Computed values

crystal, symmetry, case, functional, remark, ideal tensile strength (first maximum of the true stress) [GPa], engineering strain at the peak of the tensile stress–strain curve [%], ideal tensile strength change (σ_alloy − σ_host)/σ_host [%]
Mo, Im-3m, "ordered alloy with P on 1 of 16 Mo sites, neutral Mo15P cell of symmetry Pm-3m, in tension along [100], other stresses relaxed", RPBE, not checked against measurements; earlier instabilities weren't tested, 21.7, 12.5, -20.9
Cu, Fm-3m, "ordered alloy with Ni on 1 of 16 Cu sites, neutral Cu15Ni cell of symmetry Im-3m, in tension along [110], other stresses relaxed", r2SCAN meta-GGA, not checked against measurements; earlier instabilities weren't tested, 5.80, 7.5, 6.7
TiN, "Fm3̄m, #225", "ordered substitutional alloy with Si occupying 1/8 of the N sites, neutral Ti8N7Si cell of symmetry Fm-3m, in tension along [100], other stresses relaxed", DFT (PBEsol), not checked against measurements; earlier instabilities weren't tested; the pure host has one before its peak, 31.0, 15, -6.7